Computed values

DFT-LDA predicts that Co at the Σ5 (310)[001] symmetric tilt grain boundary in fcc Ir (substituting for Ir, 4.28 solute atoms per nm²) (remark: the solute's site lies off the boundary plane) has a local magnetic moment on the Co solute of 0.91 μB.
r²SCAN+rVV10 gives iron cluster containing 5 atoms, supported on cobalt(0001) (unreacted with the surface) (remark: this method missed its lab check) an energy of the non-flat (heaped or upright) geometry referenced to the flat-lying geometry of 0.98 eV.